Computed values

## NbWSe4 in P-6m2, neutral H interstitial, 24-atom cell, from the pure elements
LDA results
remark: doubtful: it includes the strain energy of another functional's geometry
E_f: -0.96 eV

## monoclinic GeSn3 in P2/m, no. 10, neutral Ge vacancy (VGe), supercell of 32 atoms, under tin-rich conditions
PBE+D3(BJ) results
remark: doubtful: it includes the strain energy of another functional's geometry
E_f: 0.31 eV

## cubic CoNi3Si8 in Pm-3m, no. 221, neutral Si vacancy (VSi), 24-atom simulation cell, with respect to the elemental phases
PBE results
E_f: 1.41 eV

## trigonal Sn4Ge2SeTe5 in P3m1, no. 156, neutral Sn vacancy (VSn) (site 4 of 4), 36-atom simulation cell, with respect to the elemental phases
PBE results
E_f: 0.86 eV